crystal; symmetry; functional; result
NaV3O6(SO4)2; R32; r2SCAN; "electron mass m* in the basal (ab) plane 5.8 m_0; me* along c 12 m_0"
PbYSbI2; P3m1; r2SCAN+rVV10; electron mass m* in the basal (ab) plane 0.50 m_0
C30H32N2O8; P-1; r2SCAN+rVV10; conduction-band effective mass at 10° from [101] 20 m_0
NaTlSr2Cl6; R3; r2SCAN+rVV10; "electron mass m* in the basal (ab) plane 1.2 m_0; me* along c 1.1 m_0"
BiCu2VO6; P-1; r2SCAN; "electron effective mass at 2° from the a axis 2.5 m_0; conduction-band effective mass at 2° from [01−1] 6.5 m_0; conduction-band effective mass at 25° from [111] 40 m_0"
Rb2SiTe2S; P-1; r2SCAN+rVV10; "conduction-band effective mass at 19° from [10−1] 0.70 m_0; electron effective mass at 23° from the a axis 1.3 m_0; conduction-band effective mass at 26° from [1−1−1] 1.6 m_0"
VP2O7; P-1; r2SCAN+U; "electron effective mass at 4° from the a axis 3.4 m_0; electron mass 7° off the ab-plane normal 11 m_0; electron effective mass me* (16° off the b-axis) 27 m_0"
SmErCr2O8; F222; r2SCAN+U; "me*[100] 2.2 m_0; electron effective mass along the b axis 7.3 m_0; me* along c 7.5 m_0"
FrHgF4; C2/c; r2SCAN; "electron effective mass along the b axis 3.6 m_0; me* along c 3.6 m_0"
W3MoS8; P-6m2; r2SCAN+rVV10; "electron mass m* in the basal (ab) plane 0.48 m_0; me* along c 29 m_0"
Cs2CdBr2F2; I4/mmm; r2SCAN+rVV10; "electron mass m* in the basal (ab) plane 0.60 m_0; me* along c 0.30 m_0"
Ag2TeSeS2; Cc; r2SCAN; "conduction-band effective mass at 4° from [10−1] 0.37 m_0; electron effective mass along the b axis 0.39 m_0; conduction-band effective mass at 5° from [101] 1.7 m_0"
ZrS2I2; P-1; r2SCAN+rVV10; "conduction-band effective mass at 6° from [10−1] 1.6 m_0; electron effective mass me* (9° off the b-axis) 3.6 m_0; conduction-band effective mass at 7° from [1−11] 12 m_0"
hexagonal CoO; -; r2SCAN+U; "electron mass m* in the basal (ab) plane 0.39 m_0; me* along c 0.38 m_0"
LiHfF5; C2/c; r2SCAN; me* along c 1.1 m_0
PuSe2I2; P-1; r2SCAN+rVV10; "conduction-band effective mass at 2° from [1−10] 14 m_0; conduction-band effective mass at 2° from [110] 31 m_0"
CaWO4; I41/amd; r2SCAN; "electron mass m* in the basal (ab) plane 1.3 m_0; me* along c 1.1 m_0"
K3TlCl4; I4/mmm; r2SCAN+rVV10; "electron mass m* in the basal (ab) plane 0.45 m_0; me* along c 3.0 m_0"
beta-GeBr4; -; r2SCAN+rVV10; "conduction-band effective mass at 4° from [101] 2.4 m_0; electron effective mass along the b axis 3.6 m_0; conduction-band effective mass at 3° from [10−1] 5.2 m_0"
La2CdCoO6; R-3; r2SCAN+U; "electron mass m* in the basal (ab) plane 2.0 m_0; me* along c 3.3 m_0"
Bi4O4ICl3; P4mm; r2SCAN+rVV10; "electron mass m* in the basal (ab) plane 0.29 m_0; me* along c 1.5 m_0"
Sr2InUS6; R3; r2SCAN+rVV10; electron mass m* in the basal (ab) plane 1.6 m_0
U2V2O11; P2_1/c; r2SCAN; "me* along c 1.3 m_0; electron effective mass along the b axis 5.1 m_0; electron effective mass m* parallel to the reciprocal axis a* 40 m_0"
Sm2OSeF2; P6_3/m; r2SCAN; "electron mass m* in the basal (ab) plane 2.8 m_0; me* along c 0.70 m_0"
CaIn2S4; Cmcm; r2SCAN; "me* along c 0.19 m_0; me*[100] 0.36 m_0; electron effective mass along the b axis 1.6 m_0"
SrGe(BO3)2; R-3; r2SCAN; "electron mass m* in the basal (ab) plane 0.85 m_0; me* along c 6.7 m_0"
NaLuTe2; R-3m; r2SCAN+rVV10; "electron mass m* in the basal (ab) plane 0.38 m_0; me* along c 0.70 m_0"
C5H6AgClN4O6; P-1; r2SCAN+rVV10; "me*[100] 5.2 m_0; conduction-band effective mass 9° off the ac-plane normal 49 m_0"
urea (CH4ON2); P-42_1m; r2SCAN+rVV10; "electron mass m* in the basal (ab) plane 0.82 m_0; me* along c 0.70 m_0"
NiCo3O8; C2/m; r2SCAN+U; "conduction-band effective mass at 15° from [10−1] 0.91 m_0; conduction-band effective mass at 21° from [101] 2.3 m_0; electron effective mass along the b axis 2.9 m_0"
PdS2O5; Cmcm; r2SCAN+rVV10; "me* along c 0.99 m_0; electron effective mass along the b axis 2.0 m_0; me*[100] 31 m_0"
LaY7O12; C2/c; r2SCAN; "electron effective mass along the b axis 0.65 m_0; conduction-band effective mass 3° off the bc-plane normal 0.65 m_0; electron mass 3° off the c-axis 0.68 m_0"